Calculated properties

Formula, Space group, Functional, Product of resistivity and electron mean free path along the least favourable axis [×10⁻¹⁶ Ω m²]
Hf2NiAl8, "P4/mmm, #123", r²SCAN, 22.7
Ca2Pd4InAs3, "P-4m2, #115", r²SCAN, 20.5
Y3Ir2Al9, "Immm, #71", r²SCAN, 39.2
La3Ir5Al6, "Pmmn, #59", r²SCAN, 64.6